Computed values

Mn2Fe (001) surface (C2/m, monoclinic), 11.2 Å thick; SOGGA; electron work function 4.9 eV
ordered InP0.5Sb0.5 (P3m1, trigonal), Te at the P position (Te_P), 1 of 9 replaced; BEEF-vdW; electronic density of states near the Fermi level (within about 0.4 eV) 0.158 states/eV per atom
Mg2PdBi (110) surface (P4/mmm, tetragonal), 7.0 Å thick; LDA; electron work function 4.2 eV
Sc2CuGa2 (P4/mbm, tetragonal); PBEsol; E_form -0.5 eV atom⁻¹
CsHg2GaTe4 (001) surface (I222, orthorhombic), 14.1 Å thick; rMS-RPBEl (remark: doubtful: it includes the strain energy of another functional's geometry); E_surf 0.0 J/m^2
ordered Sn0.75Ge0.25SSe, Cl at the S position (Cl_S) (site 3 of 4) in a sheet, 1 of 12 replaced; r2SCAN; unit cell dimension a 3.719 angstrom; unit-cell edge length b 12.79 angstrom; thickness d from the bottommost to the topmost atom 3.337 angstrom; average of the 3 shortest interatomic distances from the doping site 2.790 angstrom; ΔA_atom/A_atom 0.615 %
Au2Ag3 (I4/mmm, tetragonal), Pt at the Ag position (Pt_Ag) (next to 4 Ag and 8 Au), 1 of 15 replaced; vdW-DF3-opt1 (remark: doubtful: it includes the strain energy of another functional's geometry); substitution energy E_sub 0.2 eV
Zr3RuRh2 (10-10) surface (P-3m1, trigonal), 8.0 Å thick; r2SCAN; E_surf 1.8 J/m^2
MgTi2C (11-20) surface (R-3m, rhombohedral), 6.1 Å thick; PBEsol; electronic density of states near the Fermi level (within about 0.2 eV) 1.017 states/eV per atom
Ag3InTiSe4 (P-43m, cubic); M06-SX; electron effective mass 1.13 m_0
Pd6Au5In (001) surface (Immm, orthorhombic), 18.7 Å thick; r2SCAN (remark: doubtful); electronic density of states near the Fermi level (within about 0.2 eV) 0.413 states/eV per atom
Fe3Ir (100) surface (Pmmn, orthorhombic), 6.0 Å thick; MS-PBEl (remark: doubtful); electron work function 4.9 eV